DFT results

Calculations on one impact of a neutral 25 eV Ne atom on initially bare Si(100), with buckled dimers (p(2×2)), after adding 13.5 F per nm² (incident along the normal, aimed at a point 0.1 Å from the highest Si atom, on a line that passes 1.30 Å from F 0.8 Å above the top and 1.50 Å from F 0.6 Å above the top, slab at 0 K, at the moment of the greatest force on the projectile) with RPBE on r2SCAN geometries (remark: not checked against measurements; one trajectory, not a mean) yield a potential energy (relative to the slab at rest and the projectile far away) of 16.18 eV.